Computed values

Ti6In2N [P-3m1], at 1.5 GPa
functional: GGA-PBEsol
atomic volume: 15.6 Å3/atom

WIrNi4 [F-43m, no. 216], (001) in-plane biaxial strain of -1.5%, no out-of-plane cell relaxation
functional: optB88-vdW
DOS within ~0.2 eV of EF: 1.012 states/eV per atom

Bi2AlS4I [C2/m, no. 12], -2% equibiaxial strain in (001)
functional: HSE06 hybrid DFT
computed minimum direct band gap: 1.975 eV
median optical transition energy E_med: 4.784 eV

ordered Mg0.8Hg0.2Te [R-3m, no. 166], pressurized to 2 GPa
functional: DFT-LDA
DOS within ~0.2 eV of EF: 0.210 states/eV per atom

CaS2O7 [P-1, no. 2]
functional: HSE06 hybrid DFT
computed minimum direct band gap: 7.652 eV

HfZrNi2Si4 [P4mm]
functional: r²SCAN+SOC
DOS within ~0.2 eV of EF: 0.572 states/eV per atom

RuB [P-6m2], at 3 GPa
functional: r2SCAN meta-GGA
atomic volume: 10.0 Å3/atom

K2AgCuTe2 [P-6m2, no. 187]
functional: GGA-PBEsol
softest optical mode frequency at q = 0 (negative if unstable): 38.02 cm⁻¹

Sn4Cd2S3Te3 [P2/m, no. 10]
functional: GGA-PBEsol
atomic volume: 26.4 Å3/atom

ScAl2Ga2N5 [I-4m2, no. 119]
functional: HSE06 hybrid DFT
ΔHf: -1.16 eV/atom

TiNbPd8 [P4/m, no. 83]
functional: GGA-PBEsol
ΔHf: -0.43 eV/atom

Pt4NiCu5 [P4/mmm], +2% biaxial strain in the (001) plane
functional: r2SCAN meta-GGA
perpendicular strain ε⊥ along the (001) normal: -3.523 %